Calculated properties

* oxygen vacancy in amorphous InGaZnO₄, 168-atom sample no. 4: DD-PBE0 + transition-state theory with r²SCAN prefactors (remark: a learned potential made the glass; not checked against measurements) log10 D (cm²/s) at 100 °C, EF at the CBM, with trapping in charge state 0 -25.6, log10 D (cm²/s) at 200 °C, EF at the CBM, with trapping in charge state 0 -20.3, log10 D (cm²/s) at 300 °C, EF at the CBM, with trapping in charge state 0 -16.9, log10 D (cm²/s) at 400 °C, EF at the CBM, with trapping in charge state 0 -14.5